Computed values

Within HSE06 on r2SCAN+rVV10 geometries, a free-standing (010) film of 6 cation layers cut from monoclinic (P21/c) Hf0.5Zr0.5O2 (Hf and Zr in alternate planes, with 1 × (O replaced by NH) on each face per 27 Å² cell) (remark: not checked against measurements; sensitive to the arrangement of H) is found to have a vacuum-level difference ΔE_vac between the two sides (absolute value) of 0.01 eV and an IE shift vs. bare film (from bulk E_v, avg. of both faces) of -1.15 eV.

a slab model of the monoclinic ZrO2 (100) surface (P21/c, free-standing, 6 cation layers) (28 Å² surface cell, 2 HCl added to each of the top and bottom faces) was studied in r2SCAN+rVV10 (remark: not checked against measurements; sensitive to the arrangement of H), where its vacuum-level difference ΔE_vac between the two sides (absolute value) equals 0.00 eV and its IE shift vs. bare film (from bulk E_v, avg. of both faces) equals 0.86 eV.

Within r2SCAN+rVV10, a free-standing (111) film of 5 cation layers cut from cubic P-43m HfO2 (with 1 HF taken up on each face per 44 Å² cell) (remark: not checked against measurements; the film left that phase as it relaxed, and what it became depends on the search; sensitive to the arrangement of H) is found to have a vacuum-level difference ΔE_vac between the two sides (absolute value) of 0.00 eV.

Within r2SCAN on r2SCAN+rVV10 geometries, an unsupported ultrathin film of rutile-phase TiO2 (P42/mnm) consisting of 4 cation planes parallel to (110) (2×1 in-plane cell, NH takes the place of 2 of the oxygen atoms per 38 Å² of each surface) (remark: not checked against measurements; sensitive to the arrangement of H) is found to have a vacuum-level difference ΔE_vac between the two sides (absolute value) of 0.00 eV.